Computed values

compound	space group	system	theory	remark	E_a(H2S(g) dissociative adsorption, r2SCAN) [eV]
half-Heusler ScPdBi	F-43m	(100) surface	r²SCAN	on (100)	0.00
hexagonal NiPW(11-21) surface	P-62m, hexagonal	-	r²SCAN	on the NiP side of (11−21), with the saddle 0.96 eV below the gas	0.00
orthorhombic GaLa2Pt3Si4(101) surface	Ibam, orthorhombic	-	r²SCAN	on (101), with the saddle 0.55 eV below the gas	0.00
orthorhombic Ga4NiTm(112) surface	Cmcm, orthorhombic	-	r²SCAN	on (112), with the saddle 0.54 eV below the gas	0.00
orthorhombic Pd2SrZn3(100) surface	Cmcm, orthorhombic	-	r²SCAN	on (100), with the saddle 0.55 eV below the gas	0.00
orthorhombic Al2Pt3Y(101) surface	Imma, orthorhombic	-	the study of a molecule's splitting in DFT (r2SCAN, on a path from the gas that only a learned potential relaxed)	on (101)	0.00
tetragonal CoPd8(301) surface	I4/mmm, tetragonal	-	r²SCAN	on (301), with the saddle 0.63 eV below the gas	0.00
orthorhombic La2Pd3Sn5(101) surface	Ibam, orthorhombic	-	r²SCAN	on (101), with the saddle 0.42 eV below the gas	0.00
trigonal AlLa2Pt6(10-10) surface	P-3m1, trigonal	-	the study of a molecule's splitting in DFT (r2SCAN, on a path from the gas that only a learned potential relaxed)	on (10−10)	0.00
Er5Pd2Te	I4/mcm	(001) surface	r²SCAN	on (001), with the saddle 0.55 eV below the gas	0.00
hexagonal BNi6Si2(11-21) surface	P-62m, hexagonal	-	the study of a molecule's splitting in DFT (r2SCAN, on a path from the gas that only a learned potential relaxed)	on the NiB side of (11−21)	0.00
tetragonal Pd2SbTb5(001) surface	I4/mcm, tetragonal	-	r²SCAN	on the Sb side of (001), with the saddle 0.76 eV below the gas	0.00